Computed values

With r2SCAN+rVV10 shifted to the HSE06 gap, we obtain for C8H8Cd2N16 (P21/c) an index of refraction at 589 nm for light polarized 3° from the c-axis of 1.73, a b-axis refractive index at 589 nm of 1.88 and a RI at 589 nm (almost normal to the bc plane) of 2.32.
With r2SCAN+rVV10 shifted to the HSE06 gap, we obtain for CsKAgSb (P21/m) a 589 nm refractive index along an indicatrix axis inclined at 28° to a of 2.73, an index of refraction at 589 nm for light polarized 44° from the c-axis of 3.45 and a b-axis refractive index at 589 nm of 4.15.
Calculations on Tl$_{2}$InAt$_{3}$ (#71) with r2SCAN shifted to the HSE06 gap + SOC yield a refractive index along the a axis at 589 nm of 3.73, a b-axis refractive index at 589 nm of 3.92 and a refractive index at 589 nm for light polarized along c of 3.70.
Calculations on SmYGeI2 (P3m1) with r2SCAN+rVV10 shifted to the HSE06 gap yield an ordinary-ray index of refraction at a wavelength of 589 nm of 1.98 and a refractive index at 589 nm for light polarized along c of 3.35.
With r2SCAN shifted to the HSE06 gap, we obtain for LiBaScS$_{3}$ (#63) a refractive index along the a axis at 589 nm of 2.56, a b-axis refractive index at 589 nm of 2.44 and a refractive index at 589 nm for light polarized along c of 2.51.
Calculations on C$_{2}$H$_{8}$Li$_{2}$N$_{10}$O$_{3}$ (#2) with r2SCAN+rVV10 shifted to the HSE06 gap yield a RI at 589 nm (almost normal to the bc plane) of 1.59, an index of refraction at 29° to the b-axis for a wavelength of 589 nm of 1.65 and an index of refraction at 589 nm for light polarized 36° from the c-axis of 1.79.
Calculations on Ag$_{4}$SiS$_{4}$ (#5) with r2SCAN shifted to the HSE06 gap yield a 589 nm refractive index along an indicatrix axis inclined at 14° to a of 2.74, an index of refraction at 589 nm for light polarized 17° from the c-axis of 3.10 and a b-axis refractive index at 589 nm of 3.10.
With r2SCAN+rVV10 shifted to the HSE06 gap, we obtain for AgInCl5 (C2/c, #15) a refractive index n at 589 nm for polarisation normal to (100) of 2.08, a b-axis refractive index at 589 nm of 2.38 and a refractive index at 589 nm for light polarized along c of 2.87.